Relaxed structures from a DFT study of Sc on Ga's site at the threading edge (a-type) dislocation in GaN (P63mc)

They can include metastable forms and reference structures, such as a clean host or a free molecule. Learned potentials proposed many of the starting structures, and made any amorphous part.

The defect in the dipole's cell (Ga339N340Sc, charge -1), relaxed in r2SCAN:
680
Lattice="27.1054 0 -0.0001 1.511 27.6512 -0.0001 0 0 10.3674" pbc="T T T"
Ga 17.973 9.804 0.003
Ga 21.073 9.773 0.003
Ga 14.91 9.939 0.002
Ga 24.164 9.853 0.003
Ga 27.193 10.049 0.002
Ga 11.894 10.125 0.002
Ga 19.517 12.542 0.005
Ga 22.578 12.567 0.005
Ga 16.494 12.689 0.003
Ga 25.585 12.769 0.002
Ga 13.498 12.89 0.002
Ga 1.441 13.059 0.001
Ga 10.524 13.119 0.002
Ga 4.449 13.264 0.001
Ga 7.512 13.283 0.001
Ga 21.036 15.257 0.003
Ga 18.048 15.418 0.004
Ga 24.015 15.471 0.002
Ga 15.073 15.656 0.003
Ga 26.977 15.769 0.002
Ga 12.075 15.857 0.004
Ga 2.892 15.973 0.003
Ga 9.043 16.011 0.004
Ga 5.966 16.053 0.003
Ga 19.644 18.088 0.001
Ga 22.411 18.118 0.002
Ga 16.721 18.405 0.007
Ga 25.326 18.48 0.004
Ga 13.693 18.598 0.005
Ga 1.269 18.683 0.004
Ga 10.618 18.742 0.004
Ga 4.375 18.794 0.003
Ga 7.503 18.813 0.003
Ga 23.218 21.136 0
Ga 15.558 21.278 0.001
Ga 12.329 21.443 -0.001
Ga 9.112 21.539 0
Ga 5.89 21.556 -0.001
Ga 17.484 23.902 -0.001
Ga 14.129 24.073 -0.001
Ga 15.936 26.662 0
N 17.976 9.814 1.948
N 21.076 9.78 1.947
N 24.169 9.862 1.946
N 14.905 9.951 1.949
N 11.877 10.141 1.947
N 27.209 10.06 1.944
N 3.034 10.379 1.925
N 8.942 10.416 1.926
N 5.987 10.65 1.902
N 19.524 12.559 1.94
N 22.571 12.584 1.939
N 16.5 12.7 1.944
N 25.578 12.781 1.941
N 13.505 12.907 1.947
N 1.434 13.069 1.939
N 10.53 13.131 1.941
N 4.436 13.293 1.932
N 7.524 13.312 1.932
N 21.035 15.293 1.924
N 18.043 15.422 1.936
N 24.016 15.48 1.934
N 15.074 15.669 1.946
N 26.971 15.784 1.942
N 12.082 15.872 1.946
N 2.883 15.989 1.941
N 9.053 16.027 1.943
N 5.966 16.066 1.942
N 19.57 18.097 1.915
N 22.477 18.144 1.916
N 16.67 18.407 1.942
N 25.363 18.498 1.939
N 13.672 18.61 1.947
N 1.284 18.693 1.944
N 4.38 18.798 1.946
N 7.505 18.817 1.947
N 10.614 18.751 1.947
N 18.515 21.064 1.912
N 23.47 21.178 1.93
N 26.585 21.34 1.947
N 19.525 1.528 1.962
N 16.197 1.58 1.963
N 22.872 1.589 1.961
N 12.816 1.748 1.962
N 26.259 1.735 1.96
N 2.564 1.914 1.964
N 9.422 1.925 1.965
N 5.996 2.089 1.971
N 17.884 4.277 1.958
N 21.166 4.266 1.958
N 24.478 4.344 1.958
N 14.59 4.368 1.96
N 0.734 4.502 1.961
N 11.244 4.535 1.962
N 4.168 4.711 1.97
N 7.821 4.727 1.971
N 19.524 7.01 1.954
N 22.734 7.034 1.954
N 16.324 7.072 1.955
N 13.122 7.21 1.956
N 25.957 7.151 1.954
N 2.093 7.367 1.952
N 9.893 7.412 1.953
N 5.211 7.798 1.952
N 6.779 7.807 1.953
N 15.463 21.288 1.951
N 12.299 21.442 1.952
N 2.68 21.481 1.951
N 5.896 21.548 1.952
N 9.106 21.534 1.953
N 21.219 23.695 1.951
N 17.414 23.898 1.953
N 24.612 23.913 1.961
N 14.104 24.06 1.959
N 27.974 24.085 1.957
N 4.203 24.223 1.958
N 10.796 24.209 1.959
N 7.504 24.268 1.958
N 19.36 26.432 1.971
N 22.754 26.493 1.964
N 15.928 26.646 1.964
N 26.161 26.649 1.96
N 2.451 26.818 1.96
N 12.549 26.815 1.962
N 5.833 26.969 1.963
N 9.178 26.968 1.964
Ga 19.887 19.918 2.504
Ga 22.127 19.977 2.499
Sc 19.223 22.92 2.495
Ga 17.855 0.658 2.587
Ga 21.21 0.691 2.589
Ga 14.469 0.83 2.591
Ga 24.597 0.834 2.589
Ga 0.895 1.005 2.59
Ga 11.083 1.004 2.591
Ga 4.311 1.173 2.588
Ga 7.68 1.173 2.588
Ga 16.221 3.43 2.59
Ga 19.522 3.377 2.59
Ga 22.838 3.431 2.59
Ga 12.882 3.587 2.59
Ga 26.191 3.571 2.59
Ga 2.486 3.754 2.594
Ga 9.499 3.768 2.594
Ga 5.996 3.967 2.595
Ga 17.909 6.119 2.592
Ga 21.136 6.106 2.592
Ga 14.687 6.211 2.591
Ga 24.376 6.181 2.591
Ga 0.531 6.335 2.59
Ga 11.45 6.374 2.59
Ga 3.818 6.531 2.592
Ga 8.175 6.55 2.592
Ga 19.519 8.846 2.595
Ga 16.401 8.912 2.596
Ga 22.649 8.869 2.595
Ga 25.757 8.984 2.596
Ga 13.323 9.051 2.596
Ga 1.699 9.189 2.597
Ga 10.29 9.241 2.597
Ga 4.609 9.552 2.591
Ga 7.377 9.567 2.59
Ga 17.978 11.645 2.597
Ga 21.056 11.607 2.596
Ga 24.13 11.692 2.596
Ga 14.942 11.792 2.596
Ga 27.149 11.9 2.594
Ga 11.942 11.99 2.594
Ga 3.005 12.197 2.594
Ga 8.97 12.236 2.594
Ga 5.985 12.404 2.594
Ga 19.51 14.375 2.595
Ga 22.573 14.4 2.594
Ga 16.494 14.531 2.595
Ga 25.577 14.612 2.592
Ga 13.516 14.754 2.594
Ga 1.434 14.899 2.593
Ga 10.523 14.962 2.594
Ga 4.443 15.096 2.596
Ga 7.503 15.116 2.596
Ga 21.038 17.089 2.581
Ga 18.05 17.239 2.591
Ga 24.006 17.3 2.588
Ga 15.111 17.512 2.595
Ga 26.934 17.62 2.593
Ga 12.104 17.71 2.594
Ga 2.859 17.812 2.594
Ga 5.948 17.888 2.594
Ga 9.045 17.851 2.595
Ga 16.936 20.224 2.592
Ga 25.083 20.315 2.585
Ga 13.837 20.444 2.588
Ga 1.119 20.517 2.587
Ga 4.306 20.627 2.589
Ga 7.499 20.648 2.59
Ga 10.68 20.583 2.59
Ga 22.972 22.963 2.582
Ga 15.722 23.116 2.584
Ga 26.344 23.161 2.584
Ga 2.571 23.312 2.586
Ga 12.415 23.276 2.588
Ga 5.865 23.384 2.588
Ga 9.138 23.37 2.588
Ga 21.098 25.566 2.585
Ga 17.573 25.717 2.591
Ga 24.5 25.744 2.586
Ga 14.196 25.895 2.589
Ga 27.898 25.917 2.588
Ga 4.172 26.065 2.588
Ga 7.506 26.112 2.588
Ga 10.833 26.052 2.588
N 17.914 6.125 4.545
N 21.129 6.114 4.545
N 14.712 6.213 4.544
N 24.35 6.186 4.543
N 0.448 6.328 4.54
N 11.535 6.363 4.541
N 3.56 6.493 4.521
N 8.438 6.511 4.522
N 19.516 8.842 4.54
N 16.403 8.903 4.54
N 22.643 8.865 4.539
N 13.341 9.038 4.538
N 25.741 8.973 4.536
N 1.66 9.171 4.532
N 10.332 9.22 4.534
N 4.537 9.539 4.503
N 7.452 9.554 4.503
N 17.967 11.629 4.536
N 21.055 11.595 4.535
N 24.138 11.676 4.534
N 14.936 11.777 4.538
N 27.154 11.885 4.534
N 11.939 11.972 4.538
N 3.001 12.193 4.525
N 8.976 12.231 4.526
N 5.986 12.369 4.514
N 19.498 14.347 4.526
N 22.586 14.372 4.525
N 16.489 14.521 4.534
N 25.586 14.6 4.531
N 13.511 14.738 4.539
N 1.441 14.889 4.533
N 10.518 14.951 4.535
N 4.45 15.08 4.53
N 7.496 15.099 4.531
N 21.036 17.014 4.498
N 18.078 17.239 4.52
N 23.986 17.292 4.517
N 15.138 17.506 4.54
N 26.919 17.609 4.535
N 12.111 17.699 4.541
N 2.854 17.802 4.537
N 9.043 17.841 4.539
N 5.945 17.88 4.538
N 21.806 19.873 4.542
N 24.938 20.303 4.542
N 13.892 20.44 4.548
N 28.18 20.517 4.545
N 4.293 20.629 4.545
N 7.498 20.649 4.545
N 10.695 20.582 4.547
N 2.561 23.327 4.55
N 5.863 23.396 4.549
N 17.851 0.692 4.554
N 21.205 0.704 4.556
N 14.472 0.848 4.555
N 24.593 0.857 4.553
N 0.891 1.032 4.554
N 11.086 1.026 4.555
N 4.314 1.205 4.559
N 7.677 1.203 4.559
N 16.221 3.45 4.551
N 19.522 3.395 4.551
N 22.833 3.448 4.55
N 12.891 3.601 4.552
N 26.18 3.59 4.55
N 2.47 3.769 4.558
N 9.515 3.779 4.559
N 5.997 4.028 4.571
N 20.235 19.853 4.551
N 17.118 20.238 4.552
N 19.209 22.933 4.601
N 22.884 22.961 4.562
N 15.771 23.121 4.559
N 26.312 23.168 4.552
N 12.431 23.286 4.553
N 9.141 23.381 4.55
N 21.048 25.579 4.564
N 17.602 25.734 4.56
N 24.482 25.759 4.554
N 14.205 25.914 4.554
N 27.891 25.94 4.552
N 4.173 26.089 4.553
N 7.506 26.131 4.553
N 10.832 26.073 4.554
Ga 4.884 7.714 5.087
Ga 7.11 7.727 5.087
Ga 19.525 1.55 5.179
Ga 16.192 1.606 5.18
Ga 22.868 1.607 5.18
Ga 12.82 1.766 5.181
Ga 26.254 1.758 5.18
Ga 2.559 1.937 5.18
Ga 9.427 1.944 5.181
Ga 5.997 2.122 5.178
Ga 17.884 4.288 5.18
Ga 21.165 4.279 5.18
Ga 14.595 4.38 5.178
Ga 24.469 4.357 5.179
Ga 0.714 4.511 5.176
Ga 11.264 4.541 5.176
Ga 4.123 4.734 5.182
Ga 7.868 4.749 5.183
Ga 19.523 7.011 5.182
Ga 22.72 7.036 5.181
Ga 16.335 7.071 5.181
Ga 25.912 7.149 5.18
Ga 13.168 7.205 5.179
Ga 1.946 7.354 5.179
Ga 10.043 7.397 5.18
Ga 17.973 9.804 5.187
Ga 21.073 9.773 5.187
Ga 14.91 9.939 5.186
Ga 24.164 9.853 5.187
Ga 27.193 10.048 5.185
Ga 11.894 10.126 5.186
Ga 3.011 10.376 5.18
Ga 8.968 10.412 5.181
Ga 5.989 10.572 5.169
Ga 19.517 12.543 5.189
Ga 22.577 12.567 5.188
Ga 16.494 12.689 5.187
Ga 25.585 12.769 5.185
Ga 13.498 12.89 5.186
Ga 1.441 13.059 5.184
Ga 10.524 13.119 5.186
Ga 4.449 13.265 5.185
Ga 7.512 13.283 5.185
Ga 21.035 15.258 5.188
Ga 18.048 15.418 5.187
Ga 24.015 15.472 5.186
Ga 15.073 15.657 5.187
Ga 26.977 15.769 5.185
Ga 12.076 15.858 5.188
Ga 2.892 15.973 5.187
Ga 9.043 16.011 5.188
Ga 5.966 16.053 5.187
Ga 19.641 18.089 5.187
Ga 22.411 18.118 5.183
Ga 16.724 18.408 5.191
Ga 25.325 18.48 5.188
Ga 13.693 18.599 5.189
Ga 1.268 18.683 5.187
Ga 10.618 18.743 5.188
Ga 4.374 18.794 5.187
Ga 7.503 18.813 5.187
Ga 18.839 21.112 5.2
Ga 23.215 21.139 5.179
Ga 15.563 21.281 5.181
Ga 26.503 21.334 5.18
Ga 12.331 21.443 5.184
Ga 2.655 21.488 5.182
Ga 9.113 21.539 5.184
Ga 5.89 21.556 5.183
Ga 21.046 23.698 5.2
Ga 17.524 23.888 5.196
Ga 24.562 23.918 5.184
Ga 14.137 24.073 5.183
Ga 27.957 24.103 5.181
Ga 4.2 24.243 5.181
Ga 10.804 24.225 5.182
Ga 7.505 24.284 5.182
Ga 19.351 26.486 5.176
Ga 22.734 26.499 5.181
Ga 15.938 26.658 5.184
Ga 26.151 26.67 5.182
Ga 2.448 26.845 5.181
Ga 12.552 26.836 5.182
Ga 5.837 26.994 5.18
Ga 9.176 26.991 5.18
N 19.525 1.529 7.145
N 16.195 1.583 7.146
N 22.865 1.58 7.145
N 12.819 1.744 7.146
N 26.256 1.732 7.144
N 2.563 1.913 7.147
N 9.423 1.924 7.148
N 17.884 4.277 7.142
N 21.167 4.266 7.141
N 24.476 4.341 7.142
N 14.589 4.369 7.143
N 0.732 4.501 7.145
N 11.245 4.534 7.146
N 19.525 7.009 7.138
N 22.734 7.033 7.137
N 16.324 7.072 7.138
N 25.956 7.15 7.138
N 13.122 7.21 7.139
N 2.093 7.366 7.136
N 9.893 7.412 7.137
N 5.211 7.798 7.136
N 6.78 7.807 7.136
N 17.976 9.815 7.132
N 21.076 9.78 7.131
N 24.169 9.862 7.13
N 14.905 9.952 7.133
N 11.877 10.142 7.13
N 27.209 10.059 7.128
N 3.034 10.378 7.109
N 8.942 10.416 7.11
N 5.987 10.65 7.086
N 19.524 12.56 7.124
N 22.571 12.584 7.123
N 16.501 12.701 7.128
N 25.579 12.779 7.125
N 13.506 12.91 7.131
N 1.434 13.069 7.122
N 10.53 13.132 7.124
N 4.436 13.293 7.115
N 7.524 13.312 7.116
N 21.034 15.293 7.108
N 18.043 15.425 7.12
N 24.018 15.476 7.118
N 15.078 15.677 7.131
N 26.971 15.783 7.126
N 12.083 15.874 7.129
N 2.884 15.989 7.125
N 9.054 16.028 7.127
N 5.967 16.066 7.126
N 19.567 18.104 7.099
N 22.482 18.129 7.095
N 16.685 18.429 7.127
N 25.363 18.497 7.124
N 13.677 18.614 7.13
N 1.284 18.693 7.127
N 4.381 18.799 7.13
N 7.506 18.817 7.131
N 10.617 18.752 7.131
N 18.578 21.148 7.134
N 23.467 21.17 7.109
N 15.479 21.292 7.131
N 26.582 21.339 7.13
N 12.307 21.442 7.136
N 2.679 21.481 7.134
N 5.897 21.548 7.136
N 9.109 21.534 7.137
N 24.575 23.903 7.147
N 14.128 24.058 7.143
N 27.965 24.082 7.141
N 4.202 24.223 7.141
N 10.803 24.208 7.143
N 7.506 24.267 7.142
N 19.354 26.455 7.149
N 22.727 26.465 7.15
N 15.938 26.634 7.147
N 26.151 26.641 7.145
N 2.449 26.816 7.144
N 12.553 26.812 7.146
N 5.833 26.968 7.147
N 9.18 26.967 7.147
N 5.996 2.088 7.154
N 4.168 4.71 7.153
N 7.821 4.727 7.154
N 21.043 23.637 7.178
N 17.507 23.878 7.166
Ga 19.91 19.929 7.684
Ga 22.137 19.958 7.678
Ga 17.854 0.667 7.772
Ga 21.201 0.676 7.77
Ga 14.472 0.824 7.773
Ga 24.593 0.828 7.772
Ga 0.893 1.003 7.774
Ga 11.085 1.002 7.775
Ga 4.311 1.172 7.772
Ga 7.681 1.172 7.772
Ga 16.22 3.432 7.773
Ga 19.523 3.377 7.773
Ga 22.835 3.425 7.773
Ga 12.883 3.585 7.774
Ga 26.19 3.569 7.773
Ga 2.485 3.753 7.778
Ga 9.5 3.767 7.778
Ga 5.997 3.967 7.778
Ga 17.909 6.119 7.776
Ga 21.136 6.106 7.775
Ga 14.687 6.212 7.775
Ga 24.376 6.179 7.775
Ga 0.53 6.334 7.774
Ga 11.45 6.373 7.774
Ga 3.818 6.531 7.775
Ga 8.175 6.55 7.776
Ga 19.519 8.846 7.779
Ga 16.401 8.912 7.78
Ga 22.649 8.869 7.779
Ga 25.757 8.983 7.78
Ga 13.323 9.052 7.78
Ga 1.699 9.188 7.781
Ga 10.29 9.242 7.781
Ga 4.609 9.552 7.774
Ga 7.377 9.567 7.774
Ga 17.977 11.645 7.78
Ga 21.056 11.607 7.78
Ga 24.13 11.692 7.779
Ga 14.943 11.793 7.78
Ga 27.149 11.899 7.777
Ga 11.943 11.992 7.778
Ga 3.005 12.197 7.777
Ga 8.97 12.236 7.777
Ga 5.986 12.404 7.777
Ga 19.509 14.376 7.778
Ga 22.572 14.4 7.777
Ga 16.495 14.533 7.778
Ga 25.579 14.61 7.776
Ga 13.519 14.758 7.778
Ga 1.435 14.899 7.777
Ga 10.525 14.964 7.778
Ga 4.444 15.097 7.779
Ga 7.504 15.116 7.78
Ga 21.034 17.09 7.763
Ga 18.052 17.243 7.775
Ga 24.01 17.294 7.773
Ga 15.122 17.523 7.777
Ga 26.935 17.62 7.777
Ga 12.108 17.712 7.778
Ga 2.859 17.812 7.778
Ga 5.949 17.888 7.778
Ga 9.047 17.852 7.778
Ga 16.967 20.254 7.769
Ga 25.083 20.314 7.769
Ga 13.848 20.447 7.771
Ga 28.223 20.518 7.77
Ga 4.306 20.627 7.773
Ga 7.501 20.648 7.774
Ga 10.685 20.584 7.773
Ga 19.159 22.912 7.8
Ga 22.927 22.934 7.765
Ga 15.751 23.113 7.766
Ga 26.33 23.158 7.765
Ga 2.567 23.312 7.769
Ga 12.426 23.276 7.77
Ga 5.865 23.384 7.771
Ga 9.141 23.37 7.772
Ga 21.042 25.549 7.766
Ga 17.598 25.718 7.772
Ga 24.485 25.735 7.77
Ga 14.203 25.893 7.773
Ga 27.894 25.915 7.771
Ga 4.171 26.064 7.771
Ga 7.506 26.112 7.771
Ga 10.835 26.051 7.772
N 17.851 0.69 9.742
N 21.207 0.708 9.736
N 14.472 0.85 9.737
N 24.593 0.858 9.735
N 0.891 1.032 9.737
N 11.086 1.026 9.739
N 4.314 1.205 9.742
N 7.677 1.203 9.743
N 16.221 3.449 9.735
N 19.522 3.395 9.735
N 22.834 3.449 9.733
N 12.891 3.602 9.735
N 26.18 3.59 9.734
N 2.471 3.769 9.741
N 9.515 3.779 9.742
N 17.914 6.125 9.729
N 21.129 6.115 9.729
N 14.712 6.213 9.728
N 24.35 6.187 9.727
N 0.448 6.328 9.724
N 11.534 6.363 9.725
N 3.56 6.493 9.705
N 8.438 6.511 9.705
N 19.516 8.842 9.724
N 16.403 8.903 9.723
N 22.643 8.865 9.723
N 13.341 9.038 9.722
N 25.741 8.973 9.72
N 1.66 9.171 9.716
N 10.332 9.221 9.717
N 4.537 9.539 9.687
N 7.452 9.554 9.687
N 17.967 11.629 9.719
N 21.055 11.595 9.719
N 24.138 11.676 9.718
N 14.936 11.777 9.721
N 27.155 11.885 9.718
N 11.939 11.972 9.721
N 3.001 12.193 9.708
N 8.976 12.231 9.71
N 5.986 12.369 9.697
N 19.498 14.347 9.71
N 22.586 14.371 9.708
N 16.489 14.521 9.717
N 25.586 14.6 9.715
N 13.51 14.738 9.722
N 1.441 14.889 9.716
N 10.517 14.951 9.719
N 4.45 15.08 9.713
N 7.496 15.099 9.714
N 21.038 17.013 9.681
N 18.079 17.239 9.705
N 23.987 17.292 9.702
N 15.137 17.505 9.722
N 26.919 17.609 9.719
N 12.111 17.699 9.724
N 2.854 17.802 9.721
N 9.043 17.841 9.723
N 5.945 17.88 9.721
N 20.239 19.849 9.73
N 21.81 19.873 9.73
N 17.106 20.235 9.721
N 24.939 20.303 9.726
N 13.89 20.44 9.731
N 28.181 20.517 9.728
N 4.293 20.629 9.728
N 7.498 20.649 9.729
N 10.694 20.582 9.73
N 22.9 22.955 9.729
N 15.76 23.116 9.733
N 26.316 23.168 9.732
N 2.562 23.326 9.733
N 12.428 23.285 9.734
N 5.863 23.396 9.733
N 9.14 23.381 9.733
N 21.051 25.591 9.739
N 17.601 25.741 9.739
N 24.484 25.76 9.737
N 14.204 25.914 9.739
N 27.892 25.94 9.735
N 4.174 26.089 9.737
N 7.506 26.131 9.736
N 10.832 26.073 9.738
N 5.997 4.029 9.754
N 19.21 22.934 9.804
Ga 4.884 7.714 10.27
Ga 7.11 7.727 10.271
Ga 19.525 1.55 10.363
Ga 16.192 1.606 10.364
Ga 22.87 1.61 10.363
Ga 12.82 1.767 10.364
Ga 26.255 1.759 10.364
Ga 2.559 1.937 10.364
Ga 9.427 1.944 10.364
Ga 5.997 2.122 10.361
Ga 17.884 4.288 10.364
Ga 21.165 4.279 10.364
Ga 14.595 4.379 10.362
Ga 24.47 4.357 10.362
Ga 0.714 4.512 10.36
Ga 11.264 4.541 10.359
Ga 4.123 4.734 10.366
Ga 7.868 4.749 10.366
Ga 19.523 7.011 10.366
Ga 22.72 7.036 10.365
Ga 16.335 7.071 10.365
Ga 25.912 7.149 10.363
Ga 13.168 7.205 10.363
Ga 1.946 7.354 10.363
Ga 10.043 7.397 10.363
Ga 3.011 10.376 10.364
Ga 8.968 10.412 10.364
Ga 5.989 10.572 10.353
Ga 18.818 21.081 10.357
Ga 26.505 21.334 10.364
Ga 2.655 21.488 10.366
Ga 21.118 23.723 10.361
Ga 24.574 23.92 10.365
Ga 27.96 24.103 10.364
Ga 4.2 24.243 10.364
Ga 10.802 24.225 10.365
Ga 7.505 24.284 10.365
Ga 19.352 26.482 10.365
Ga 22.74 26.508 10.361
Ga 26.153 26.672 10.365
Ga 2.449 26.845 10.364
Ga 12.551 26.837 10.366
Ga 5.837 26.995 10.363
Ga 9.175 26.992 10.364
